| compound | space group | case | theory | remark | result |
|---|---|---|---|---|---|
| monoclinic NbS5W | No. 6 | - | r2SCAN+rVV10 | - | volume 19.2 Å3/atom |
| orthorhombic GePdS3 | No. 58 | - | HSE | - | calculated band gap 2.30 eV |
| monoclinic NaNi3O6 | No. 8 | - | r2SCAN+U+rVV10 | the magnetic order is undecided | magnetization M 0.10 Bohr magnetons per atom |
| NaYSn | P4/nmm | - | r²SCAN | - | volume 28.1 Å3/atom |
| monoclinic Fe9Mg3O16 | No. 3 | - | r2SCAN+U | - | G 79 GPa; E-modulus 207 GPa |
| tetragonal Ca2Fe6P6Y | No. 139 | - | r²SCAN | - | magnetization M 0.00 Bohr magnetons per atom |
| triclinic Mg4N4Ti | No. 2 | - | r²SCAN | - | G 76 GPa; E-modulus 190 GPa |
| tetragonal Be8Mn3Ni14Si3 | No. 129 | - | r²SCAN | - | highest magnetic moment on any atom 3.68 μB; min(E_non-FM) − EFM -105 meV per magnetic atom |
| tetragonal AlIr2Mn2 | No. 139 | - | r²SCAN | - | formation energy from the elements -0.64 eV/atom |
| rhombohedral BaGa2O6Ti | No. 166 | - | r²SCAN | - | mass density 6.02 g/cm^3; energy relative to competing phases 34 meV atom⁻¹; atomization energy per atom 5.66 eV/atom |
| tetragonal AlFeTi | No. 107 | - | r²SCAN | - | calculated band gap 0.00 eV |
| hexagonal Cu5FeO13Rh6 | No. 187 | - | r2SCAN+U | - | formation energy from the elements -0.96 eV/atom |
| NbNiGe | Pnma | (112) surface, no spin | r²SCAN | - | work function φ 4.65 eV |
| BiGeSe4 | P21/c | - | r2SCAN+rVV10 | - | formation energy from the elements -0.29 eV/atom |
| monoclinic HfLa2NiO6 | No. 14 | - | r2SCAN+U+rVV10 | - | calculated minimum direct band gap 3.96 eV |
| orthorhombic Hf3Mn2MoN3 | No. 67 | - | GGA-PBEsol | - | magnetization M 0.00 Bohr magnetons per atom |